Computed values

formula  symmetry  case  method  remark  result
gas-phase ligand exchange MoO2(acac)2 + Al(CH3)3 → MoO2(acac)(CH3) + Al(acac)(CH3)2  -  acac: acetylacetonate  transition-state theory with Eckart tunneling on PBE0-D3(BJ)//ωB97X-D3(BJ)  not checked against measurements; overstated, as the saddle lies below the reactants  decadic logarithm of the reaction rate constant in cm³ per molecule per second at 100 °C in the high-pressure limit -14.8; decadic logarithm of the reaction rate constant in cm³ per molecule per second at 200 °C in the high-pressure limit -15.1; decadic logarithm of the reaction rate constant in cm³ per molecule per second at 300 °C in the high-pressure limit -15.2; decadic logarithm of the reaction rate constant in cm³ per molecule per second at 400 °C in the high-pressure limit -15.3
aqueous cleavage of the Si-Sb bond of Si(OH)3-SbH2 (a cluster model of antimony-doped silicon) by HF  -  3 extra explicit H2O, [etchant] = 1 M, associative pathway  r2SCAN-D4/SMD//B3LYP-D4  this method missed its lab check; the change with temperature is unreliable  per-bond log10 TST rate (rate in s⁻¹) for 1 M etchant at T = 80 °C 4.3
H-terminated Ge(111) (one H per surface Ge atom)  -  ordered monolayer of the alkyne C14H26 (Ge-H* + R-C≡CH → Ge-CH=CHR*, R = dodecyl), molecular coverage 4.81 nm⁻², 2 per periodic cell  rev-vdW-DF2  this kind of calculation missed its lab check  film thickness from the topmost atom of the uncoated substrate to the topmost atom of the monolayer, ignoring hydrogen 15.4 Å
WO3  P21/c  substitutional strontium on the tungsten site  DD-RSH-CAM  -  nearest-neighbor Sr-O distance (charge state +4) 2.37 Å; off-center displacement of Sr (charge state +4) 0.42 Å; nearest-neighbor Sr-O distance (charge state +2) 2.31 Å; off-center displacement of Sr (charge state +2) 0.36 Å; nearest-neighbor Sr-O distance (charge state 0) 2.31 Å; off-center displacement of Sr (charge state 0) 0.33 Å
polar orthorhombic (Pca21) Hf0.5Zr0.5O2  -  (101) film at -2% biaxial strain, one quasi-random Hf16Zr16O64 cell, uniform polarization reversal through the tetragonal structure  r2SCAN+rVV10  not checked against measurements  ferroelectric polarization Ps along c, half of the total reversal 2P_s 58.3 μC/cm2; projection of the spontaneous electric polarisation onto the film normal 42.8 μC/cm2
O interstitial near the interface of a-Al2O3 and the (-201) face of β-phase Ga2O3  -  0.7 Å into the β-Ga2O3 from interface 1, bonded to 3 Ga at charge +1, bonded to 3 Ga at charge -2  HISS  one site in one model; the defect moves or rebonds away from this site; not converged with the cell's size; its depth differs with its charge; the same calculation in HSE06 missed its lab check  effective Hubbard correlation energy U of the defect at charge -1 -1.38 eV
SiO2 on Si(001) under 1.5% biaxial compression  -  O atom (bonded to 2 Si at 1.63 to 1.72 Å with an angle of 135°; 2.9 Å from the defect's centre; 0.5 Å into the Si from the interface) at a Si vacancy (charge -2; 2.1 Å into the Si from the interface) in a stack  HSE06 ΔSCF  atoms' shifts narrowly missed their lab check; one small model of the interface; includes this model's interface dipole  O 1s binding energy shift relative to the average inside the defect-free amorphous SiO2 -2.94 eV
unsupported 6-cation-layer ZrO2 (100) slab cleaved from the antipolar Pbca phase  -  indices based on a 10.1 × 5.3 × 5.1 Å unit cell, -1.5% in-plane biaxial strain, no adsorbates  r2SCAN on r2SCAN+rVV10 geometries  not checked against measurements; it may have no barrier to the lower form; only metastable  surface energy per unit area (mean of both faces, relative to the equally strained crystal) 1.95 J m-2; energy relative to the unstrained bulk monoclinic (P21/c) phase 592.9 meV per cation; vacuum-level difference ΔE_vac between the two sides (absolute value) 0.00 eV
SiH2(a) → SiH(a) + H(a) on Ti5Si3(0001)-Si/Ti  -  -  optB88-vdW//rev-vdW-DF2  not checked against measurements; the program warned about an electronic state  reaction energy relative to isolated adsorbed species, without coadsorbate interactions -0.84 eV
F on O's site in amorphous In-Zn oxide (In:Zn = 1:2)  -  mean over sites  HSE06 (relaxed in HSE06)  a learned potential made the glass; not checked against measurements; some of the neutral vacancies are shallow in r2SCAN, and may ionise in a larger cell  Fermi level, counted upwards from the conduction band minimum, at which the ion takes two electrons and parts into a neutral O vacancy and a distant ion (charge +1) 0.68 eV
interstitial Y in amorphous LaAlO3  -  charge state +3, averaged over the lowest-energy site in each cell  r2SCAN meta-GGA  this method missed its lab check; a learned potential made the glass  minimum interatomic distance to Y 2.19 Å
AuAl2  Fm-3m  vacancy-mediated molybdenum diffusion, substitutional on the Al site, paired with an Al vacancy, chemical potentials limited by the elemental phases or spontaneous vacancy formation, competing compounds neglected  optB86b-vdW on r2SCAN geometries  the same calculation in r2SCAN missed its lab check; may not be converged with the cell's size; a moment differs between the k-meshes; diffusion in real samples may be far faster  Au-rich activation energy for diffusion via equilibrium vacancies 2.19 eV; Al-rich activation energy for diffusion via equilibrium vacancies 2.85 eV
Mo(110)/m-HfO2(010)/Mo(110) MIM stack  -  Mo atom (bonded to 1 O at 2.23 Å and 10 Mo at 2.65 to 3.26 Å; 3.1 Å from the defect's centre; in the electrode's outer plane) at H on O's site (1.8 Å into the monoclinic HfO2(010) from the electrode's outer plane) in a stack  PBEsol ΔSCF on r2SCAN geometries  atoms' shifts narrowly missed their lab check; one small model of the interface; atoms move off their sites  defect-induced shift in the Mo 3d binding energy of the same atom -0.22 eV; initial-state contribution to the Mo 3d core-level shift relative to the same atom without the defect -0.29 eV; Mo 3d chemical shift due to final-state effects, relative to the same atom in the defect-free system 0.07 eV
SiC  P63mc  P on C's site at the C core of the basal 90° Shockley partial, 4H polytype, Burgers vector 1/3⟨1-100⟩, line along ⟨11-20⟩, glide plane (0001), core structure: glide set, with the single-period reconstruction, one defect per 12.3 Å of line  r2SCAN meta-GGA  -  shortest bond length of P at the dislocation core in the +1 charge state 1.85 Å; Löwdin charge on P at the dislocation core in charge state +1 0.19 e; separation between the most favourable binding site and the centre of the dislocation core in charge state +1 0.7 Å; excess Voronoi cell volume in the defect-free core at its preferred segregation site (charge state +1) -6.0 %
W(NtBu)2(NMe2)2 adsorbed on a free monolayer of MoS2, with one top S in 16 missing  -  non-dissociative adsorption, θ = 0.72 nm⁻²  r2SCAN+rVV10  not checked against measurements; the gap nearly closes, so it's sensitive to the cell and method  Ead (negative values indicate attraction to the surface) -0.90 eV
Re substituting for W in amorphous W64B20N16  -  mean across local environments, one per site  r2SCAN meta-GGA  not checked against measurements; a learned potential made the glass; sites were chosen for an easy hop of the host's atom  dopant–vacancy pair binding energy, adjacent W vacancy, positive if attractive -0.26 eV; migration energy for exchange with a neighbouring W vacancy 0.81 eV; difference in vacancy-mediated diffusion activation energy from W self-diffusion, taken as barrier difference less vacancy binding energy 0.19 eV
wurtzite GaN  P63mc  complex of substitutional calcium on the gallium site and substitutional lithium on the gallium site, charge -2, spin 1/2, about Cs symmetry, nucleus: Ga with 4 N at 1.90 to 1.96 Å, 1.9 Å from the atom with the most spin, mean of 2 alike  r2SCAN on HSE06 geometries  -  ⁶⁹Ga nuclear quadrupole coupling eQV_zz/h -10.2 MHz; spin-up minus spin-down electron count in the atom's Voronoi cell -0.007 electrons
the reaction Co(iPr-amd)2* + O* → Co(iPr-amd)* + CH3CH(CH3)NC(CH3)(O)NCH(CH3)CH3* on Co(0001)  -  iPr-amd: N,N'-diisopropylacetamidinate  optB88-vdW//rev-vdW-DF2  the same calculation in rev-vdW-DF2 missed its lab check; close to its periodic image, so may depend on the cell's size; the barrier may be too low, as DFT didn't follow the whole path; the barrier may be far too high, as the path may not begin at the reactant's lowest pose; only an estimate, as no saddle converged  ETS − EIS, with the reactants adsorbed separately as the initial state 2.55 eV
Ge dangling bond (backed by two Si and one Ge) with N in place of the Ge near the interface of SiO2 on relaxed Si0.25Ge0.75(001)  -  located in Si0.25Ge0.75, interface 1 at a distance of 0.9 Å  HSE06 hybrid DFT  one site in one model  spin-only total magnetic moment of the supercell, charge state -1 1 μB; shortest bond distance from the N atom, to a neighbouring Si, charge state -1 1.666 Å; IAO charge of the N atom, charge state -1 -1.09 e; maximum Hirshfeld spin moment on a single atom (Ge), charge state -1 0.37 μB
indium gallium oxide (amorphous, 1 In per 1 Ga)  -  O atom (of a hydroxyl; neighbours Ga at 2.10 Å (which has 5 O), In at 2.19 Å (6 O), In at 2.28 Å (6 O); H at 0.975 Å; 0.98 Å from the defect) at interstitial H (charge +1; as a hydroxyl; nearest metals In at 2.5 Å, Ga at 2.7 Å, In at 2.7 Å, In at 2.8 Å and Ga at 2.9 Å), 1 eV line broadening, absolute energy scale set by the measured peak of ZnO  r2SCAN with half a core hole  not checked against measurements; a learned potential made the glass  σ_peak (O K-edge absorption, 1st of 3 peaks) 0.95 Mb; O K-edge XAS peak cross-section (peak 2 of 3) 1.22 Mb; σ_abs at the 3rd of 3 O K-edge peaks 0.89 Mb
amorphous indium gallium zinc oxide with an atomic ratio of In:Ga:Zn = 2:1:3  -  O atom (bonded to 3 In and 1 Zn at 2.05 to 2.24 Å), pristine structure from quench run 5  r2SCAN with semicore states  such values missed their lab check; a learned potential made the glass  ¹⁷O NMR quadrupolar coupling parameter C_Q -2.16 MHz
dissociation of adsorbed CH3OH to adsorbed CH3 and OH on the Mo(110) surface with CH2CHCH2 preadsorbed at a coverage of 2.7 nm⁻²  -  in-plane cell area 1.12 nm²  r2SCAN+rVV10//rev-vdW-DF2  the same calculation in rev-vdW-DF2 missed its lab check on clean surfaces' barriers; any barrier to entering the layer is left out; only an estimate, as no saddle converged  Ea,app (from the gas-phase reactant) 0.02 eV
CH3CHC* → CH2CHC* + H*, Al/Cu-terminated η2-CuAl(001), axes b < c < a  -  -  harmonic transition-state theory on r2SCAN+rVV10//rev-vdW-DF2  the same calculation in rev-vdW-DF2 missed its lab check on barriers; the barrier may be too low, as DFT didn't follow the whole path  log₁₀ of the forward rate constant kf (s⁻¹) at 200 °C 0.3; log₁₀ of the forward rate constant kf (s⁻¹) at 300 °C 2.4; log₁₀ of the forward rate constant kf (s⁻¹) at 400 °C 3.8; base-10 logarithm of the per-site reverse rate constant in s⁻¹ at 300 °C and unit coverages 3.8
interstitial molecular O2 in amorphous InGaZnO4 quenched at 3 K/ps  -  averaged over sites lining the voids  HISS + transition-state theory with r2SCAN prefactors  a learned potential made the glass; not checked against measurements; it may sooner change its charge at most sites; a lower hop is often missed; one hop doesn't show how mobile it is  log₁₀(k/s⁻¹) of the lowest-barrier O2 migration hop at 100 °C, q = 0 -12.4; log₁₀(k/s⁻¹) of the lowest-barrier O2 migration hop at 250 °C, q = 0 -5.4; log₁₀(k/s⁻¹) of the lowest-barrier O2 migration hop at 400 °C, q = 0 -1.5
monoclinic HfO2(-111) with hydroxyl coverages of 2.3 OH/nm² (terminal) and 2.3 OH/nm² (bridging)  -  reaction O-W(NtBu)2(NMe2)* + H2O → O-W(NtBu)2(OH)* + HNMe2 (co-reactant's ligand exchange; following O-H* + W(NtBu)2(NMe2)2 → O-W(NtBu)2(NMe2)* + HNMe2; the grafted W is bonded to two O of the surface), A = 1.31 nm² per surface cell  transition-state theory on RPBE//r2SCAN+rVV10  r2SCAN+rVV10 missed its lab check on barriers; a higher saddle may lie on the way; the barrier may be largely the molecule's release from another site  log10 of the reaction rate per free site in s⁻¹ from the gas at 1 Torr and 300 °C -7.4; log10 of the reaction rate per free site in s⁻¹ from the gas at 1 Torr and 400 °C -5.8; log₁₀ of the first-order rate constant for reaction from the adsorbed state, in s⁻¹, at 100 °C -8.3; log₁₀ of the first-order rate constant for reaction from the adsorbed state, in s⁻¹, at 200 °C -3.6; log₁₀ of the first-order rate constant for reaction from the adsorbed state, in s⁻¹, at 300 °C -0.5; log₁₀ of the first-order rate constant for reaction from the adsorbed state, in s⁻¹, at 400 °C 1.7
H interstitial defect in the vicinity of the orthorhombic HfO2(100)/a-SiO2 interface  -  at a depth of 3.5 Å inside orthorhombic HfO2 measured from interface 1, with 1 O bond(s) in the +1 charge state and 3 Hf bond(s) in the -1 charge state  HSE06 hybrid DFT  one site in one model; a metastable level; the H stays a proton, with its electrons on the stack's own atoms; this method missed its lab check  (+1/0) charge transition level above the VBM of orthorhombic HfO2 5.49 eV; EC − ε(+1/0) for orthorhombic HfO2 0.54 eV; (+1/0) charge transition level above the a-SiO2 VBM 6.07 eV; (+1/0) charge transition level below the CBM of amorphous SiO2 1.40 eV; (0/-1) charge transition level above the VBM of orthorhombic HfO2 2.45 eV; EC − ε(0/-1) for orthorhombic HfO2 3.58 eV
SiH2CH3 adsorbed on Si-terminated Mo3Si(110) precovered with 3.0 CO per nm²  -  1.35 nm² cell  rev-vdW-DF2  this method missed its lab check on clean surfaces  energy of formation from CH4(g), SiH4(g) and H2(g) -1.13 eV; change in adsorbate binding energy from the clean surface (positive = weakened, negative = strengthened) -0.06 eV
isolated Si atom adsorbed on the basal plane of single-layer 1T-PtS2  -  -  rev-vdW-DF2  not checked against measurements  adsorption energy relative to the free atom (negative = bound) -2.329 eV
the second intermediate in the aqueous cleavage of the Si-O bond of Si(OH)3-OC2H5 (a cluster model of deposited SiO2) by HF  -  3 further explicit waters, etchant at 1 mol/L, associative path; at this point: adduct  B3LYP-D4/C-PCM  -  Si–O distance to the leaving group 1.870 Å; new Si–F bond length 1.707 Å; new bond–leaving group bond angle 179 deg
ZrSiO4  I41/amd  Al on Si's site next to Y on Zr's site, charge -1, spin 1/2, about Cs symmetry, nucleus: Zr with 8 O at 2.11 to 2.28 Å, 2.28 Å from the atom with the most spin  r2SCAN on HSE06 geometries  the isotropic part is numerically unsure by about 3 MHz; the isotropic part lacks core polarization; in a test radical the isotropic part was over 25% off the all-electron value  ⁹¹Zr Fermi contact term A_iso 7.02 MHz
α-cristobalite SiO2(101) with 4.9 single silanols per nm²  -  band of the skeletal bend at Al bonded to C and three O (mixed with the rock of CH3 bonded to C; one mode per cell) at the reacting site after the step O-SiMe3* + [AlMe2(OiPr)]2 → O-Al2Me3(OiPr)2* + SiMe4 (earlier: SiMe3(NMe2) binds at O-H and loses NMe2 as HNMe2), 1.6 nm² cell  DFT (PBEsol)  such values missed their lab check in r2SCAN+rVV10; the product may have lower forms; less sure, as it couples to atoms that were held  harmonic wavenumber 321 cm⁻¹
amorphous Al2O3 surface model (OH coverage = 7.2 nm⁻²)  -  band of the O-H stretch of hydrogen-bonded OH bonded to two Al (the higher in wavenumber of 2 such; one mode per cell) at the reacting site before the step O-H* + HfCl4 → O-HfCl3* + HCl, in-plane cell area of 1.1 nm²  r2SCAN+rVV10  one small patch, and a learned potential made the glass; other bonds also changed, which the equation doesn't show  avg. bond length (stretching bonds) 0.976 Å; bond-parallel Cartesian force constant k∥ between the two bonded atoms 42.9 eV/Å²; hydrogen-bonding distance r(H···O) 1.87 Å